First-principles data

| Compound | Symmetry | System | Theory | Remark | Result |
|---|---|---|---|---|---|
| the reaction SiClF3* → SiClF2* + F* on Si-terminated NiSi2(111) | - | - | harmonic transition-state theory on rev-vdW-DF2 | this method missed its lab check on barriers | log10 of the forward rate constant in s⁻¹ (200 °C) 2.0; log10 of the forward rate constant in s⁻¹ (300 °C) 3.7; log10 of the forward rate constant in s⁻¹ (400 °C) 4.9; log10 of the backward rate constant in s⁻¹ (300 °C, per site at unit coverages) -1.6; log10 of the reaction probability per collision from the gas (300 °C) -10.1 |
| bare Cu(111) slab | - | reaction Mo(NtBu)2(NMe2)2 → Mo(NtBu)(NMe2)2* + NtBu* (Mo(NtBu)2(NMe2)2 = bis(tert-butylimido)bis(dimethylamido)molybdenum), 1.48 nm² slab cell, gas phase at 10 Pa | transition-state theory on rev-vdW-DF2//r2SCAN+rVV10 | this method missed its lab check on sticking probabilities; the product can fall back, so it assumes a further step that takes 1 s; with estimated vibrations | log10 of the net rate per site in s⁻¹, ignoring competing reactions (150 °C) -4.4; log10 of the net rate per site in s⁻¹, ignoring competing reactions (250 °C) -4.5; log10 of the net rate per site in s⁻¹, ignoring competing reactions (350 °C) -5.7; log10 of the net rate per site in s⁻¹, ignoring competing reactions (450 °C) -7.1 |
| amorphous In-Ga-Zn-O (In:Ga:Zn = 2:3:1) | - | O atom (bonded to 1 In and 2 Ga; 2.80 Å from the defect) at an O vacancy holding two H (charge +2; as one H on metal and a hydroxyl; the missing O was bonded to 2 In, 1 Ga and 1 Zn; nearest metals Ga at 1.8 Å, In at 2.2 Å, Zn at 2.5 Å, In at 2.5 Å and In at 3.6 Å) | DFT-r2SCAN | not checked against measurements; a learned potential made the glass; without the cell's charged background, about 0.2 eV higher per unit of positive charge; with the core hole its sign may differ | initial-state O 1s binding-energy shift (relative to its element's mean in the defect-free film) 0.70 eV; initial-state O 1s binding-energy shift (relative to the same atom without the defect) 0.16 eV |
| TiSi$_{2}$(001) (Strukturbericht C54, clean surface) | - | F atom (bonded to N; one of 3 alike) of intact adsorbed NF3, 0.64 nm⁻² coverage | RPBE ΔSCF on r2SCAN+rVV10 geometries | not checked against measurements; the thin slab distorts; the surface is metastable, as it has a lower form; at best metastable, as a reacted form is lower | core-level F 1s binding-energy shift (relative to F bonded to N in gaseous NF3, after adding the adsorbate-free surface's work function) -4.32 eV |
| bare monoclinic HfO2(-111) | - | Si atom (in Cl4Si2; bonded to 2 Cl and Si, and to O of the surface; one of 2 alike) of reacted Si2Cl6 (split into Cl4Si2 (on Hf and O) and 2 × Cl (on Hf)), coverage 0.76 per nm² | r2SCAN ΔSCF on r2SCAN+rVV10 geometries | not checked against measurements; other products may be lower | core-level Si 2p3/2 binding-energy shift (relative to Si bonded to 3 Cl and Si in gaseous Si2Cl6) -1.16 eV; initial-state part of the Si 2p3/2 shift (relative to Si bonded to 3 Cl and Si in gaseous Si2Cl6) -0.26 eV; final-state (screening) part of the Si 2p3/2 shift (relative to Si bonded to 3 Cl and Si in gaseous Si2Cl6) -0.90 eV |
| gas-phase WO(NH$_{2}$) fragmenting into W(NH$_{2}$) and atomic oxygen | - | - | PBE0-D3(BJ)//ωB97X-D3(BJ) | not checked against measurements; a ground state's spin is unsure | bond dissociation energy at 0 K 7.43 eV |
| [Cu(C$_{2}$H$_{8}$N$_{2}$)(H$_{2}$O)$_{3}$]²⁺ dissolved in water | - | square pyramidal, doublet, ligand bound by 2 amine N; ligand, in any protonation state: ethylenediamine | B3LYP-D4/C-PCM with no outer waters | - | highest harmonic wavenumber 3837 cm-1 |
| non-crystalline SiO$_{2}$ carrying 4.1 OH per nm² of surface | - | C atom (in C6H16NSi; bonded to 3 H and C; one of 4 alike) of reacted SiH3(NiPr2) (split into C6H16NSi (on O) and H (on Si)), 0.69 nm⁻² coverage | r2SCAN on r2SCAN+rVV10 geometries | one small patch, and a learned potential made the glass; the surface is metastable, as it has a lower form; other products may be lower | Bader charge of C (ground state) 0.04 e; Bader charge of C (with the core hole, counting its charge) -1.10 e; adsorbate's gain of Bader electrons with the core hole (which overstates the charge transfer) 0.05; range of the initial-state C 1s shifts over the like atoms (highest less lowest) 0.32 eV |
| non-crystalline InGaZnO$_{4}$ with 6.9 surface OH groups per square nanometer | - | reaction O-H* + Hf(NMe2)4 → O-Hf(NMe2)3* + HNMe2 (Hf(NMe2)4 = tetrakis(dimethylamido)hafnium) at a full inhibitor layer of butanethiol (bound by BuSH + OH* → C4H9S* + H2O; 5.2 per nm²), less one molecule per cell,, 1.16 nm² slab cell, gas phase at 10 Pa | transition-state theory on rev-vdW-DF2//r2SCAN+rVV10 | not checked against measurements; a surface atom is drawn up, over an unknown barrier; an unconfirmed saddle; one patch of a glass that a learned potential made; the slab has a lower form; with estimated vibrations | log10 of the net rate per site in s⁻¹, ignoring competing reactions (150 °C) -17.6; log10 of the net rate per site in s⁻¹, ignoring competing reactions (250 °C) -15.3; log10 of the net rate per site in s⁻¹, ignoring competing reactions (350 °C) -13.6 |
| extra Ru atom in PSG with P:Si = 1:8 | - | charge +1, Fermi level at the gap centre, ⟨lowest-energy site⟩ averaged over the simulation cells | DFT-r2SCAN | not checked against measurements; the glass is a bond-switching model | solution energy (against bulk Ru) 4.29 eV; solution energy (against a free Ru atom) -1.98 eV |
| zero-bias junction of FE Hf$_{0.5}$Zr$_{0.5}$O$_{2}$(001) (Pca2_1) with Ti-terminated TiN(111) on both sides | - | 8 cation planes thick, ordered alloy, rock-salt TiN strained to fit the film, abrupt single-domain model, polarization counted from cubic fluorite, with 1/6 O removed for each outermost cation at its top interface, polarized away from the top interface | PBEsol on r2SCAN+rVV10 geometries | not checked against measurements; the film became distorted at an interface; the reference film became distorted at an interface; includes any change in the interface's reconstruction | energy change from the stoichiometric interface (relative to O2 at 0 K, uncorrected) 5.53 eV per O removed |
| gas-phase reaction Li(acac) → Li + acac | - | acac: acetylacetonato | ωB97M(2)//PBE0-D3(BJ) | not checked against measurements | bond dissociation enthalpy at 298 K 477.9 kJ/mol |
| adsorbed CH$_{3}$ on clean TiN(100) | - | molecularly adsorbed at 0.86 per nm² | vdW-DF2 | the same calculation in r2SCAN+rVV10 missed its lab check | adsorption energy (negative if bound) -1.75 eV |
| zincblende Ge$_{0.5}$Si$_{0.5}$ | F$\bar{4}$3m | substitutional Sc impurity at the Ge site | DFT-r2SCAN | - | unpaired electrons (charge 0) 1; unpaired electrons (charge -1) 0.0; local moment on the Sc atom (charge 0, in its PAW sphere) 0.18 μB |
| NaAlSi | P4/nmm | r2SCAN structure | LAK + Boltzmann transport with a constant relaxation time | the same calculation in r2SCAN missed its lab check on Hall coefficients for a constant mean free path; a component's sign depends on the scattering that is assumed; so anisotropic that a polycrystal's value can lie far from the mean | ordinary weak-field Hall coefficient at 295 K (negative if electron-like) (field along a) 135 ×10⁻¹⁰ m³/C; ordinary weak-field Hall coefficient at 295 K (negative if electron-like) (field along c) -87.3 ×10⁻¹⁰ m³/C; ordinary weak-field Hall coefficient at 295 K (negative if electron-like) (averaged over directions) 60.8 ×10⁻¹⁰ m³/C |
| the gas-phase dissociation LuF2 → LuF + F | - | - | r2SCAN-D4//ωB97X-D3(BJ) | not checked against measurements | bond dissociation energy at 0 K 6.19 eV |
| aqueous Si-N scission with H$_{3}$PO$_{4}$ as the etching species (Si(OH)$_{3}$-NHBH$_{2}$ cluster for SiBN) | - | 3 more waters included explicitly, 1 mol dm⁻³ etchant, proceeds directly with no adduct | ωB97M-V/SMD//B3LYP-D4 | this method missed its lab check; ωB97M-V's Si-N barriers are far below those from measured etch rates | Gibbs energy barrier at 25 °C (largest rise from the reactants or any minimum reached first) 99.5 kJ/mol; log10 of the Eyring rate per bond in s⁻¹ (25 °C, 1 mol/L of etchant) -4.6; log10 of the second-order Eyring rate constant per bond in L mol⁻¹ s⁻¹ (25 °C, dilute limit) -4.6 |
| bcc Mo Σ5 (001) twist grain boundary containing N | - | area per solute atom of 0.99 nm² | DFT-r2SCAN | only its sign was checked against measurements | Rice-Wang change in the work of separation per solute atom (negative if embrittling) (solute at its most stable site on either fracture surface) -0.29 eV; change in the work of separation per area (solute at its most stable site on either fracture surface) -0.05 J/m² |
| bare W(110) slab | - | reaction [O]* + MoCl5 → Cl* + [O]MoCl4* at a full inhibitor layer of CF3COOH (bound by CF3COOH → C2OF3* + O* + ½ H2; 3.4 per nm²), 1.48 nm² slab cell, gas phase at 10 Pa | transition-state theory on rev-vdW-DF2//r2SCAN+rVV10 | not checked against measurements; other bonds change too; the product can fall back, so it assumes a further step that takes 1 s; with estimated vibrations | log10 of the net rate per site in s⁻¹, ignoring competing reactions (250 °C) -0.1; log10 of the net rate per site in s⁻¹, ignoring competing reactions (400 °C) -3.2; log10 of the net rate per site in s⁻¹, ignoring competing reactions (550 °C) -5.1 |
| freestanding 6-cation-layer (100) slab cleaved from bulk C2/m β-Ga$_{2}$O$_{3}$ | - | Miller indices referred to a 12.2 × 3.0 × 5.8 Å cell, 2×1 surface cell, 2 HF adsorbed per 35 Å² cell on each surface | r2SCAN on r2SCAN+rVV10 geometries | not checked against measurements | surface energy (mean of both faces, relative to the crystal and free HF at 0 K) -0.26 J/m²; energy relative to the bulk β (C2/m) phase and free HF at 0 K -48.1 meV per cation; energy change from the bare film (per HF taken up, negative if favorable) -1.032 eV |
| RuAl (ruthenium aluminide) | Pm$\bar{3}$m | surface step running in the [011] direction on the (100) facet with aluminum termination, unreconstructed, one layer high, from the vicinal (2 -1 1) surface with terraces 4.2 Å wide, third lowest-energy edge termination in PBEsol at midway chemical potentials, whose least coordinated atom is Ru with 8 neighbours, with 1 fewer Al atom per period than the crystal and its terraces would have, for the Ru atom with 12 neighbours within 3.09 Å | DFT-PBEsol | - | outward displacement from the bulk site (normal to the vicinal surface) 0.08 Å; mean change in its bond lengths from the bulk 0.0 %; centre of its occupied d states (relative to the Fermi level) -2.16 eV |
| Ru(0001) (clean surface) | - | Si atom (bonded to H and 3 N) of intact adsorbed SiH(NMe2)3, 0.99 nm⁻² coverage | PBEsol ΔSCF on r2SCAN+rVV10 geometries | not checked against measurements; at best metastable, as a reacted form is lower | core-level Si 2p3/2 binding-energy shift (relative to Si bonded to H and 3 N in gaseous SiH(NMe2)3, after adding the adsorbate-free surface's work function) 1.12 eV |
| short-circuited Pt/PbTiO$_{3}$/Pt heterostructure (tetragonal P4mm film, all layers (001)-oriented) | - | 25 cation planes thick, ending in PbO, fcc Pt strained to fit the film, abrupt single-domain model | RPBE on r2SCAN+rVV10 geometries | not checked against measurements | out-of-plane electric field in the film (negative if it opposes the polarization) -0.7 MV/cm |
| aqueous conversion of [Ni(C2H4NO2)2(H2O)2] (octahedral, triplet, ligand bound by 2 amine N and 2 carboxyl O) to [Ni(C2H4NO2)2(H2O)3] (octahedral, triplet, ligand bound by 2 amine N and 1 carboxyl O) | - | balanced by liquid water; ligand, in any protonation state: glycinate | LC-ωPBE-D3(BJ)/SMD//B3LYP-D4 with no outer waters | not checked against measurements | standard Gibbs energy change at 25 °C 28.7 kJ/mol |